DFT results

[PBE0] ordered Mg₀.₅Zn₀.₅Se (#8): theoretical largest spacing between adjacent energy levels near the Fermi level = 3.528 eV, theoretical E_LUMO − E_HOMO = 3.528 eV
[HSE06] InBiO₄ (#65), Cl_{O} (next to 2 Bi and 1 In), 1-in-16 replacement: theoretical largest spacing between adjacent energy levels near the Fermi level = 0.983 eV, theoretical E_LUMO − E_HOMO = 0.000 eV
[HSE06] In₅Ga₂P₄As₃ (#8): theoretical largest spacing between adjacent energy levels near the Fermi level = 0.622 eV, theoretical E_LUMO − E_HOMO = 0.622 eV
[HSE06] Rb3MgH5 (I4/mcm), In substituting for Mg, 1 in 4: theoretical largest spacing between adjacent energy levels near the Fermi level = 3.821 eV, theoretical E_LUMO − E_HOMO = 0.000 eV
[HSE06] alpha-NiMoO4 (C2/m), H substituting for O (site 5 of 5), 1 in 16: theoretical largest spacing between adjacent energy levels near the Fermi level = 2.585 eV, theoretical E_LUMO − E_HOMO = 2.585 eV, total spin magnetic moment of the cell = 7 Bohr magnetons, largest single-site spin moment (m_max) = 1.739 Bohr magnetons; vs experimental value: undoped NiMoO4 (C2/m): optical gap = 2.81 eV (powder, UV-Vis diffuse reflectance)
[mBEEF] Cu2ZnSiSe4 (Pmn21): theoretical largest spacing between adjacent energy levels near the Fermi level = 1.044 eV, theoretical E_LUMO − E_HOMO = 1.044 eV; vs experimental value: band gap = 2.2 eV (wurtz-stannite, indirect, E parallel to c, extrapolated to 0 K)
[SCAN0] Sn₂As₂Te₅ (#164), P_{As}, dopant: P, 25% (remark: doubtful): theoretical largest spacing between adjacent energy levels near the Fermi level = 0.671 eV, theoretical E_LUMO − E_HOMO = 0.671 eV
[mBEEF] Tl2HgSiTe4 (I-42m), neutral Si vacancy, 32-atom cell: theoretical largest spacing between adjacent energy levels near the Fermi level = 0.835 eV, theoretical E_LUMO − E_HOMO = 0.835 eV
[HLE16] RbMnO₂ (#2) (remark: not the ground state): theoretical largest spacing between adjacent energy levels near the Fermi level = 1.409 eV, theoretical E_LUMO − E_HOMO = 1.409 eV
[HSE06] La₂Sn₂O₇ (lanthanum stannate) (#227), Fe_{Sn}, 1-in-8 replacement: theoretical largest spacing between adjacent energy levels near the Fermi level = 1.598 eV, theoretical E_LUMO − E_HOMO = 1.598 eV, total spin magnetic moment of the cell = 4 Bohr magnetons, largest single-site spin moment (m_max) = 3.586 Bohr magnetons; vs experimental value: undoped La2Sn2O7 (cubic, Fd-3m): optical gap = 3.93 eV (hydrothermal powder, 13 nm crystallites, from absorption edge, UV-vis diffuse reflectance)
[DD-PBE0] Li₂HfBr₆ (#162): theoretical largest spacing between adjacent energy levels near the Fermi level = 5.065 eV, theoretical E_LUMO − E_HOMO = 5.065 eV
[PBEsol] HfVF₆ (#225): theoretical largest spacing between adjacent energy levels near the Fermi level = 1.502 eV, theoretical E_LUMO − E_HOMO = 1.502 eV